Calculated properties

Formula & Symmetry & System & Method & Work function [eV] \\
\hline
SrPdPtAs2 & P21/c & (001) surface & r²SCAN+rVV10 & 4.04 \\
(10-10)-oriented SnRhSm surface & P-62m & - & r²SCAN & 3.28 \\
(112)-oriented IrNbGe surface & Pnma & - & r²SCAN & 4.69 \\
(11-20)-oriented Ni3Ta2Si Laves phase surface & - & - & r²SCAN & 4.63 \\